Simulation summary

Calculations on Zn2ScPd3 (space group P4/mmm) (on the lattice of Mg2ScPd3) with DFT-r2SCAN yield an electronic density of states near the Fermi level (within about 0.2 eV) of 0.421 states/eV per atom, a free-carrier plasma energy averaged over all directions of 5.479 eV, a Drude plasma frequency for light polarized in the basal plane of 5.374 eV, an ω$_{p}$ ∥ c of 5.684 eV, a direction-averaged ρλ of 11.58 10⁻¹⁶ Ω m² and a bulk resistivity × MFP, basal plane of 12.61 10⁻¹⁶ Ω m².
Calculations on Al$_{2}$La$_{6}$O (space group Fm$\bar{3}$m, #225) with DFT-r2SCAN yield a volume of 28.7 Å^3/atom.
Calculations on CoGa$_{2}$Nb (space group P4/mmm, #123) (uniaxial strain ε = -1% along [100]) with HSE12s yield a net spin moment of 0.45 μ_B/atom.
Calculations on HfZn$_{3}$ (space group I4/mmm, #139) with PET-OMAD-S (machine-learned potential) yield a highest Γ-point phonon frequency of the simulation cell of 209.3 cm⁻¹.